Simulation summary

MgCo$_4$Te$_2$Se$_3$ (P1, triclinic) by PBEsol+SOC -> electronic density of states near the Fermi level (within about 0.2 eV) 0.820 states/eV per atom, largest atomic spin magnetic moment 0.509 μ_B, largest magnitude of the atomic orbital moment μ$_L$ 0.035 μ_B
Cu2InScSe3S (P1) by r²SCAN -> wavenumber of the lowest-lying optical phonon at the Brillouin zone centre (negative if imaginary) 56.83 cm⁻¹
LiCdInSe$_3$ (Cm, monoclinic), +2.4% (001) biaxial strain by r²SCAN -> maximum first-shell bond length around selenium 2.706 Å, (001) out-of-plane strain -2.730 %
InCuSb2 (Cmmm) by r²SCAN (remark: doubtful) -> mean magnitude of the group velocity on the Fermi surface 8.249 10⁵ m/s
Ta$_2$NbAsP$_2$ (Amm2, orthorhombic), -1% uniaxial strain parallel to [001] by MACE-MPA-0 (machine-learned potential) -> elastic strain energy 1.125 meV/atom, uniaxial stress (tension positive) -2.262 GPa
CdIn$_2$Se$_4$ (I$\bar{4}$2m, tetragonal) by DD-RSH-CAM -> calculated smallest direct gap 1.971 eV [measured: CdIn2Se4 (pseudocubic, P-42m): smallest direct gap = 1.72 eV (300 K, optical)]
MnNi2AuN (P4/mmm) by r2SCAN+rVV10 -> volume per atom 11.5 Å^3/atom
ZrZn$_2$Sb (I$\bar{4}$m2, tetragonal) by GGA-PBEsol -> intrinsic resistivity at 300 K 23.8 μΩ-cm